Calculated properties

We ran DFT-r2SCAN on YCoGeH (space group P4/nmm) and found that its ΔHf is -0.7 eV per atom.

When C₃H₁₅Cl₃MnNO₃P (space group #4) is calculated with r2SCAN+rVV10, the K0 is 21 GPa.

We ran DFT-r2SCAN on ordered Sr₀.₅Ca₀.₅IrSi (space group #99) and found that its Re(ε) at 633 nm is 1.1 and its dielectric loss factor ε″ at 633 nm wavelength is 13.

We ran r2SCAN+U on Sr3EuZr4O12 (space group Pm) and found that its ⟨μ_spin(Eu)⟩ including induced moments is 6.99 μB.

We ran DFT-HSE06 on Ag₂InSnS₄ (space group #31) and found that its theoretical Eg (with SOC) is 0.00 eV.

We ran r2SCAN+rVV10 on C4H7K3O12P2 (space group P-1) and found that its n-type DOS effective mass is 6.6 m_e, its effective DOS Nc (T = 300 K) is 4.3e+20 per cm³, its energy difference between the first and second conduction bands is 0.16 eV, its valence-band hole effective mass is 12 m_e, its mh* (DOS) is 11 m_e and its 300 K effective density of valence-band states NV is 8.9e+20 per cm³.

We ran DFT-r2SCAN on SrZn₂Ga₅ (space group #71) and found that its L* is 89, its CIE a* is 0.00, its b* is 0.00 and its CIELAB chroma C* is 0.00.

We ran DFT-r2SCAN on Pd7Cu4Au (space group P-3m1) and found that its DOS at the Fermi level (SOC included) is 0.72 per eV per atom.

We ran r2SCAN+rVV10 on YSe2Cl2 (space group C2/m) and found that its Se–Se nearest-neighbor distance is 2.27 Å and its minimum Y–Cl interatomic distance is 2.61 Å.

We ran DFT-r2SCAN on BaGa3 (space group P63/mmc) and found that its spectral width of the hyperbolic regime is 0.00 eV and its mean imaginary dielectric constant ε₂ due to interband transitions at wavelengths of 800 to 2500 nm is 32.

We ran r2SCAN+rVV10 on C₂₈H₂₆CuN₄O₁₀ (space group #2) and found that its E_hull is 201 meV/atom, its cohesive energy is 5.08 eV per atom and its theoretical density is 1.60 g/cm³.

When RbCa(CO3)F (space group P-62m) is calculated with DFT-r2SCAN, the main component Vzz of the EFG tensor at Rb is 2.60 ×10²¹ V/m², the η of the EFG at Rb is 0.80, the magnitude of the Rb quadrupole coupling constant is 8.40 MHz, the frequency of the uppermost Rb NQR line is 4.63 MHz, the main component Vzz of the EFG tensor at Ca is -1.86 ×10²¹ V/m² and the η of the EFG at Ca is 0.38.